DFT results

We ran PBEsol ΔSCF on r2SCAN+rVV10 geometries on a C atom (in CH3Al; bonded to 3 H and Al) of reacted AlHMe2 (split into CH3Al (on Ir and O), H (on Ir) and CH3 (on O)) on Ir(111)-(2×2) with 0.25 ML of O in fcc sites (surface concentration Γ = 0.98 nm⁻²) (remark: not checked against measurements; other products may be lower) and found that its core-level C 1s binding-energy shift (relative to C bonded to 3 H and Al in gaseous AlHMe2, after adding the adsorbate-free surface's work function) is -0.86 eV. When a C atom (bonded to 2 H and 2 C; C-C 1.53 to 1.54 Å) of intact adsorbed BuPO3H2 on hydroxyl-covered monoclinic HfO2(-111) with OH densities of 2.3 nm⁻² (terminal) and 2.3 nm⁻² (bridging) (surface concentration Γ = 0.76 nm⁻²) is calculated with r2SCAN ΔSCF on r2SCAN+rVV10 geometries (remark: not checked against measurements; at best metastable, as a reacted form is lower), the core-level C 1s binding-energy shift (relative to C bonded to 2 H and 2 C in gaseous BuPO3H2, 1.52 and 1.53 Å from its heavy neighbours) is -0.63 eV, the initial-state part of the C 1s shift (relative to C bonded to 2 H and 2 C in gaseous BuPO3H2, 1.52 and 1.53 Å from its heavy neighbours) is 0.26 eV and the final-state (screening) part of the C 1s shift (relative to C bonded to 2 H and 2 C in gaseous BuPO3H2, 1.52 and 1.53 Å from its heavy neighbours) is -0.89 eV. We ran r2SCAN ΔSCF on r2SCAN+rVV10 geometries on a C atom (in C5H15N2Si; bonded to 3 H and N; C-N 1.47 Å; one of 2 alike) of reacted SiMe2(NMe2)2 (split into C5H15N2Si (on Mo) and CH3 (on Mo)) on pristine molybdenum (110) substrate (surface concentration Γ = 0.89 nm⁻²) (remark: not checked against measurements; other products may be lower) and found that its binding-energy shift ΔEB of the C 1s level from that of C bound to 3 H and N in gaseous (CH3)2Si[N(CH3)2]2 after addition of the adsorbate-free surface's work function φ is -0.68 eV, its initial-state part of the C 1s shift (relative to C bonded to 3 H and N in gaseous SiMe2(NMe2)2, after adding the adsorbate-free surface's work function) is 1.74 eV and its final-state (screening) part of the C 1s shift (relative to C bonded to 3 H and N in gaseous SiMe2(NMe2)2, after adding the adsorbate-free surface's work function) is -2.42 eV. We ran r2SCAN ΔSCF on r2SCAN+rVV10 geometries on a C atom (in C3H9Si; bonded to 3 H and Si; one of 3 alike) of the adsorbed product of the step N-H* + SiMe3Cl → N-SiMe3* + HCl on (0001)-oriented β-Si3N4 with surface concentrations of 6.0 × 10¹⁴ NH2/cm² and 6.0 × 10¹⁴ NH/cm² (surface concentration Γ = 0.67 nm⁻²) (remark: not checked against measurements; the product may have lower forms) and found that its C 1s core-level shift with respect to C bound to 3 H and Si in gaseous trimethylchlorosilane is -1.71 eV, its initial-state part of the C 1s shift (relative to C bonded to 3 H and Si in gaseous SiMe3Cl) is -0.76 eV and its final-state (screening) part of the C 1s shift (relative to C bonded to 3 H and Si in gaseous SiMe3Cl) is -0.95 eV. We ran PBEsol ΔSCF on r2SCAN+rVV10 geometries on a C atom (in C6H18N3Ti; bonded to 3 H and N; C-N 1.46 Å; one of 5 alike) of the adsorbed product of the step Ti(NMe2)4 → Ti(NMe2)3* + NMe2* on pristine ruthenium (0001) substrate (surface concentration Γ = 0.99 nm⁻²) (remark: not checked against measurements; the product may have lower forms) and found that its XPS chemical shift of C 1s relative to carbon bonded to 3 H and N in gaseous tetrakis(dimethylamido)titanium, corrected by adding the adsorbate-free substrate's work function is -0.37 eV. When a C atom (in C2H5S; bonded to 2 H, C and S) of reacted EtSH (split into C2H5S (on Si) and H (on Si)) on NiSi(010) (clean surface, Pnma indexing, b = shortest axis) (surface concentration Γ = 0.89 nm⁻²) is calculated with PBEsol ΔSCF on r2SCAN+rVV10 geometries (remark: not checked against measurements; the thin slab distorts; the surface is metastable, as it has a lower form; other products may be lower), the core-level C 1s binding-energy shift (relative to C bonded to 2 H, C and S in gaseous EtSH, after adding the adsorbate-free surface's work function) is -1.88 eV. We ran r2SCAN ΔSCF on r2SCAN+rVV10 geometries on a C atom (in a molecule with no bond to the surface; bonded to 3 H and C; one of 6 alike) of intact adsorbed 2,2,6,6-tetramethyl-3,5-heptanedione (enol) on α-cristobalite SiO2(101) with 4.9 single silanols per nm² (coverage 0.61 per nm²) (remark: not checked against measurements) and found that its core-level C 1s binding-energy shift (relative to C bonded to 3 H and C in gaseous Hthd, 1.54 Å from its heavy neighbour) is -0.15 eV, its initial-state part of the C 1s shift (relative to C bonded to 3 H and C in gaseous Hthd, 1.54 Å from its heavy neighbour) is 0.55 eV and its final-state (screening) part of the C 1s shift (relative to C bonded to 3 H and C in gaseous Hthd, 1.54 Å from its heavy neighbour) is -0.70 eV. When a C atom (bonded to 3 H and Si; one of 2 alike) of intact adsorbed SiMe2(NMe2)2 on pristine rhodium (111) substrate (surface concentration Γ = 1.01 nm⁻²) is calculated with RPBE ΔSCF on r2SCAN+rVV10 geometries (remark: not checked against measurements; the hole is probably overscreened in this small cell), the binding-energy shift ΔEB of the C 1s level from that of C bound to 3 H and Si in gaseous (CH3)2Si[N(CH3)2]2 after addition of the adsorbate-free surface's work function φ is -0.12 eV. We ran PBEsol ΔSCF on r2SCAN geometries on Ti on C's site in C (Fd-3m) (charge 0, atom: C with 3 C at 1.53 Å and 1 Ti at 2.06 Å, 2.1 Å from the defect) (remark: such values missed their lab check) and found that its binding-energy shift of the C 1s photoemission peak from its position in the defect-free material is -1.92 eV. When a C atom (in C2H5; bonded to 2 H and C, and to Si of the surface) of reacted C2H4 (turned into C2H5 (with H from the slab, on Si)) on Si(111) surface with each outermost Si atom capped by one H atom (surface concentration Γ = 0.87 nm⁻²) is calculated with HSE06 ΔSCF on r2SCAN+rVV10 geometries (remark: not checked against measurements; other products may be lower), the C 1s core-level shift (CLS) from the line of C with bonds to 2 H and to C in gas-phase C2H4 is -2.05 eV. When a C atom (bonded to H, 2 C and Pt) of intact adsorbed Pt(MeCp)Me3 on bare TiN(100) (coverage 0.86 per nm²) is calculated with RPBE ΔSCF on r2SCAN+rVV10 geometries (remark: not checked against measurements; partly dissociated, with a bond stretched by over 18%), the core-level C 1s binding-energy shift (relative to C bonded to H, 2 C and Pt in gaseous Pt(MeCp)Me3, 1.41, 1.43 and 2.33 Å from its heavy neighbours, after adding the adsorbate-free surface's work function) is -3.15 eV. We ran PBEsol ΔSCF on r2SCAN+rVV10 geometries on a C atom (bonded to 2 H, C and Ga; C-C 1.52 Å, C-Ga 1.99 Å) of intact adsorbed GaEt3 on clean (110) surface of NiAl (surface concentration Γ = 1.08 nm⁻²) (remark: not checked against measurements; at best metastable, as a reacted form is lower) and found that its core-level C 1s binding-energy shift (relative to C bonded to 2 H, C and Ga in gaseous GaEt3, after adding the adsorbate-free surface's work function) is -1.15 eV. We ran PBEsol ΔSCF on r2SCAN+rVV10 geometries on a C atom (bonded to O and Ru, and to 2 Ru and Al of the surface; one of 3 alike) of intact adsorbed tricarbonyl(1,3-cyclohexadiene)ruthenium on clean (110) surface of RuAl (surface concentration Γ = 1.00 nm⁻²) (remark: not checked against measurements) and found that its core-level C 1s binding-energy shift (relative to C bonded to O and Ru in gaseous Ru(chd)(CO)3, after adding the adsorbate-free surface's work function) is -2.59 eV. When a C atom (bonded to 3 H and Al; one of 2 alike) of intact adsorbed AlMe2Cl on hydroxylated α-Al2O3(0001) surface with 15.3 bridging OH groups per nm² (surface concentration Γ = 0.73 nm⁻²) is calculated with r2SCAN ΔSCF on r2SCAN+rVV10 geometries (remark: not checked against measurements), the C 1s core-level shift with respect to C bound to 3 H and Al in gaseous dimethylaluminum chloride is -2.53 eV, the initial-state part of the C 1s shift (relative to C bonded to 3 H and Al in gaseous AlMe2Cl) is -1.63 eV and the final-state (screening) part of the C 1s shift (relative to C bonded to 3 H and Al in gaseous AlMe2Cl) is -0.90 eV. We ran RPBE ΔSCF on r2SCAN+rVV10 geometries on a C atom (bonded to 3 H and C; one of 2 alike) of intact adsorbed SiH3(NEt2) on bare CoSi2(111) slab whose topmost trilayer is Si–Co–Si (surface concentration Γ = 0.91 nm⁻²) (remark: not checked against measurements; at best metastable, as a reacted form is lower) and found that its core-level C 1s binding-energy shift (relative to C bonded to 3 H and C in gaseous SiH3(NEt2), after adding the adsorbate-free surface's work function) is -0.51 eV. We ran r2SCAN ΔSCF on r2SCAN+rVV10 geometries on a C atom (in CO; bonded to O, and to 4 W of the surface) of the adsorbed product of the step CoCp(CO)2 → Co(C5H5)(CO)* + CO* on pristine tungsten (110) substrate (surface concentration Γ = 0.88 nm⁻²) (remark: not checked against measurements; the product may have lower forms) and found that its vacuum-referenced C 1s binding-energy shift ΔEb (adsorbate-free work function φ added) from C attached to O and Co in gaseous (η⁵-C₅H₅)Co(CO)₂ is -3.15 eV, its initial-state part of the C 1s shift (relative to C bonded to O and Co in gaseous CoCp(CO)2, after adding the adsorbate-free surface's work function) is 0.30 eV and its final-state (screening) part of the C 1s shift (relative to C bonded to O and Co in gaseous CoCp(CO)2, after adding the adsorbate-free surface's work function) is -3.45 eV. We ran r2SCAN ΔSCF on r2SCAN+rVV10 geometries on a C atom (in C4H12NSi; bonded to 3 H and Si; one of 2 alike) of reacted SiMe3(NMe2) (split into C4H12NSi (on Ga and N) and CH3 (on Ga)) on clean (10-10) surface of GaN (surface concentration Γ = 1.01 nm⁻²) (remark: not checked against measurements; other products may be lower) and found that its C 1s CLS (reference: C bonded to 3 H and 1 Si in gaseous TMSDMA) is -0.33 eV, its C 1s core-electron binding-energy shift excluding final-state relaxation, relative to C coordinated by 3 H and Si in gas-phase SiMe₃(NMe₂) is 1.00 eV and its ΔBE_FS(C 1s) (final-state term, vs C bonded to 3 H and Si in gas-phase Me3SiNMe2) is -1.33 eV. We ran HSE06 ΔSCF on a C atom (bonded to 4 Si at 1.86 to 1.90 Å; 0.7 Å into the 4H-SiC from the interface at the C face (000-1) of 4H-SiC) in a stack of SiO2 on the polar planes of SiC (4H polytype) (remark: atoms' shifts narrowly missed their lab check; one small model of the interface) and found that its core-level shift (CLS) of C 1s from its mean binding energy at interior sites of the 4H-SiC is 0.21 eV. When a C atom (in C4H10AlO; bonded to H, O and 2 C) of the adsorbed product of the step N-H* + AlMe2(OiPr) → N-AlMe(OiPr)* + CH4 on NH2/H-terminated AlN(10-10) (one NH2 on each top-layer Al, one H on each top-layer N) (surface concentration Γ = 1.08 nm⁻²) is calculated with HSE06 ΔSCF on r2SCAN+rVV10 geometries (remark: not checked against measurements; the product may have lower forms), the C 1s binding energy shift relative to C bonded to H, O and 2 C in gas-phase AlMe2(OiPr) is -1.01 eV. When a C atom (in C7H12HfNO; bonded to 3 H and N; one of 2 alike) of the adsorbed product of the step O-Hf(C5H5)(NMe2)2* + H2O → O-Hf(C5H5)(NMe2)(OH)* + HNMe2 (earlier: HfCp(NMe2)3 binds at O-H and loses NMe2 as HNMe2) on hydroxylated monoclinic ZrO2 (-111) facet with 4.5 μ-OH groups per nm² (surface concentration Γ = 0.75 nm⁻²) is calculated with HSE06 ΔSCF on r2SCAN+rVV10 geometries (remark: not checked against measurements; the product may have lower forms), the C 1s core-level shift (CLS) from the C site with 3 H and one N as bonded neighbors in gas-phase Hf(C5H5)(NMe2)3 is -0.52 eV. When a C atom (in C5MoO5; bonded to O and Mo, and to 3 Co of the surface; one of 2 alike) of reacted Mo(CO)6 (split into C5MoO5 (on Co) and CO (on Co)) on pristine cobalt (0001) substrate (surface concentration Γ = 1.19 nm⁻²) is calculated with PBEsol ΔSCF on r2SCAN+rVV10 geometries (remark: not checked against measurements; other products may be lower), the chemical shift ΔEb of the C 1s photoelectron line after adding the work function of the surface without adsorbates, taking C attached to O and Mo in gas-phase Mo hexacarbonyl as zero is -2.97 eV.